[r2SCAN+rVV10] α-PbO2-type TiO2 with 2 N for O and 1 O vacancy in 8 formula units, lowest arrangement found, stress-free (remark: this method missed its lab check; the α-PbO2-type cell is partly reconstructed; these methods wrongly put other TiO2 phases below rutile; the α-PbO2-type cell's phonons weren't tested): energy relative to the rutile phase = -22.7 meV per formula unit
[PBEsol] Bi-substituted, oxygen-deficient TiO₂ (α-PbO₂ type, 2 Ti replaced and 1 O removed per 16 f.u.), energetically preferred among sampled configurations, mechanically free (remark: the same calculation in r2SCAN+rVV10 missed its lab check; the rutile cell can't hold a distortion that may lower it; the α-PbO2-type cell is partly reconstructed; these methods wrongly put other TiO2 phases below rutile; the α-PbO2-type cell's phonons weren't tested): energy relative to the rutile phase = -72.7 meV per formula unit
[HSE06 on r2SCAN+rVV10 geometries] baddeleyite-type TiO2, stress σ = 0 (remark: not checked against measurements; the baddeleyite-type cell is probably only metastable; these methods wrongly put other TiO2 phases below rutile; the baddeleyite-type cell's phonons weren't tested): energy relative to the rutile phase = 126.3 meV per formula unit
[LDA] Al-substituted, oxygen-deficient TiO₂ (α-PbO₂ type, 2 Ti replaced and 1 O removed per 16 f.u.), quasi-random site occupation (one cell), zero-stress geometry (remark: the same calculation in r2SCAN+rVV10 missed its lab check; these methods wrongly put other TiO2 phases below rutile; the α-PbO2-type cell's phonons weren't tested): energy relative to the rutile phase = 16.0 meV per formula unit
[PBEsol] anatase TiO2 with 1 B for Ti and 1 interstitial H in 8 formula units, lowest arrangement found, stress-free (remark: the same calculation in r2SCAN+rVV10 missed its lab check; these methods wrongly put other TiO2 phases below rutile): energy relative to the rutile phase = -13.5 meV per formula unit
[r2SCAN+rVV10] anatase cell of 8 TiO₂ units with 1 Lu and 1 Ta occupying Ti positions, energetically preferred among sampled configurations, mechanically free (remark: this method missed its lab check; these methods wrongly put other TiO2 phases below rutile): energy relative to the rutile phase = 2.8 meV per formula unit
[r2SCAN+rVV10] La-substituted, oxygen-deficient TiO₂ (α-PbO₂ type, 2 Ti replaced and 1 O removed per 16 f.u.), energetically preferred among sampled configurations, mechanically free (remark: this method missed its lab check; the rutile cell is partly reconstructed; the rutile cell can't hold a distortion that may lower it; the α-PbO2-type cell is partly reconstructed; these methods wrongly put other TiO2 phases below rutile; the α-PbO2-type cell's phonons weren't tested): energy relative to the rutile phase = -138.5 meV per formula unit
[PBEsol] In/F co-substituted anatase TiO₂ with 2 In on the Ti sublattice and 2 F on the O sublattice per 8 f.u., energetically preferred among sampled configurations, mechanically free (remark: the same calculation in r2SCAN+rVV10 missed its lab check; these methods wrongly put other TiO2 phases below rutile): energy relative to the rutile phase = -3.8 meV per formula unit
[LDA] brookite (TiO₂)_16 containing 1 substitutional Hf at Ti positions, stress σ = 0 (remark: the same calculation in r2SCAN+rVV10 missed its lab check; these methods wrongly put other TiO2 phases below rutile; the brookite cell's phonons weren't tested): energy relative to the rutile phase = -33.0 meV per formula unit
[HSE06 on r2SCAN+rVV10 geometries] (Y, W) co-doped TiO₂ in the α-PbO₂ structure (2 Y and 1 W on Ti sites per 8 f.u.), energetically preferred among sampled configurations, mechanically free (remark: the same calculation in r2SCAN+rVV10 missed its lab check; the α-PbO2-type cell is partly reconstructed; these methods wrongly put other TiO2 phases below rutile; the α-PbO2-type cell's phonons weren't tested): energy relative to the rutile phase = -173.1 meV per formula unit
[r2SCAN+rVV10] brookite TiO₂ with 2 substitutional Y_Ti and 1 V_O in 16 formula units, energetically preferred among sampled configurations, mechanically free (remark: this method missed its lab check; the rutile cell is partly reconstructed; the rutile cell can't hold a distortion that may lower it; the brookite cell is partly reconstructed; these methods wrongly put other TiO2 phases below rutile; the brookite cell's phonons weren't tested): energy relative to the rutile phase = -22.1 meV per formula unit
[PBEsol] brookite TiO₂ with 1 substitutional Pb_Ti and 1 V_O in 8 formula units, energetically preferred among sampled configurations, mechanically free (remark: the same calculation in r2SCAN+rVV10 missed its lab check; the rutile cell is partly reconstructed; the brookite cell is partly reconstructed; these methods wrongly put other TiO2 phases below rutile; the brookite cell's phonons weren't tested): energy relative to the rutile phase = -27.5 meV per formula unit
[r2SCAN+rVV10] anatase TiO₂ with 4 Ti replaced by Zr in a supercell of 8 formula units, quasi-random site occupation (one cell), zero-stress geometry (remark: this method missed its lab check; these methods wrongly put other TiO2 phases below rutile): energy relative to the rutile phase = -11.4 meV per formula unit
[LDA] brookite TiO₂ with 2 substitutional Al_Ti and 1 V_O in 8 formula units, quasi-random site occupation (one cell), zero-stress geometry (remark: the same calculation in r2SCAN+rVV10 missed its lab check; these methods wrongly put other TiO2 phases below rutile; the brookite cell's phonons weren't tested): energy relative to the rutile phase = -30.2 meV per formula unit
[PBEsol] Be-substituted, oxygen-deficient TiO₂ (α-PbO₂ type, 1 Ti replaced and 1 O removed per 12 f.u.), energetically preferred among sampled configurations, mechanically free (remark: the same calculation in r2SCAN+rVV10 missed its lab check; these methods wrongly put other TiO2 phases below rutile; the α-PbO2-type cell's phonons weren't tested): energy relative to the rutile phase = -3.5 meV per formula unit
[PBEsol] Mg-doped, O-deficient anatase TiO₂ (2 Mg_Ti + 2 V_O in 8 f.u.), energetically preferred among sampled configurations, mechanically free (remark: the same calculation in r2SCAN+rVV10 missed its lab check; the rutile cell is probably only metastable; the anatase cell is probably only metastable; the anatase cell is partly reconstructed; these methods wrongly put other TiO2 phases below rutile): energy relative to the rutile phase = -222.1 meV per formula unit
[LDA] brookite (TiO₂)_8 containing 3 substitutional Ge at Ti positions, quasi-random site occupation (one cell), zero-stress geometry (remark: the same calculation in r2SCAN+rVV10 missed its lab check; these methods wrongly put other TiO2 phases below rutile; the brookite cell's phonons weren't tested): energy relative to the rutile phase = 18.8 meV per formula unit
[r2SCAN+rVV10] (Al, Ta) co-doped TiO₂ in the α-PbO₂ structure (4 Al and 4 Ta on Ti sites per 8 f.u.), energetically preferred among sampled configurations, mechanically free (remark: this method missed its lab check; these methods wrongly put other TiO2 phases below rutile; the α-PbO2-type cell's phonons weren't tested): energy relative to the rutile phase = -94.4 meV per formula unit
[r2SCAN+rVV10] anatase cell of 8 TiO₂ units with 1 Ga and 1 Sb occupying Ti positions, energetically preferred among sampled configurations, mechanically free (remark: this method missed its lab check; these methods wrongly put other TiO2 phases below rutile): energy relative to the rutile phase = 71.8 meV per formula unit
[PBEsol] Sr-doped, O-deficient anatase TiO₂ (1 Sr_Ti + 1 V_O in 8 f.u.), energetically preferred among sampled configurations, mechanically free (remark: the same calculation in r2SCAN+rVV10 missed its lab check; the anatase cell is probably only metastable; the anatase cell is partly reconstructed; these methods wrongly put other TiO2 phases below rutile): energy relative to the rutile phase = -87.4 meV per formula unit
[HSE06 on r2SCAN+rVV10 geometries] Zn-doped, O-deficient anatase TiO₂ (1 Zn_Ti + 1 V_O in 12 f.u.), energetically preferred among sampled configurations, mechanically free (remark: the same calculation in r2SCAN+rVV10 missed its lab check; these methods wrongly put other TiO2 phases below rutile): energy relative to the rutile phase = -88.4 meV per formula unit
[HSE06 on r2SCAN+rVV10 geometries] anatase TiO2 with 2 Sc for Ti and 1 W for Ti in 8 formula units, lowest arrangement found, stress-free (remark: the same calculation in r2SCAN+rVV10 missed its lab check; these methods wrongly put other TiO2 phases below rutile): energy relative to the rutile phase = -78.2 meV per formula unit
[r2SCAN+rVV10] anatase TiO₂ with 1 Ti replaced by Si in a supercell of 16 formula units, stress σ = 0 (remark: this method missed its lab check; these methods wrongly put other TiO2 phases below rutile): energy relative to the rutile phase = 5.7 meV per formula unit
[LDA] (B, Ta) co-doped TiO₂ in the α-PbO₂ structure (1 B and 1 Ta on Ti sites per 8 f.u.), energetically preferred among sampled configurations, mechanically free (remark: the same calculation in r2SCAN+rVV10 missed its lab check; these methods wrongly put other TiO2 phases below rutile; the α-PbO2-type cell's phonons weren't tested): energy relative to the rutile phase = -1.7 meV per formula unit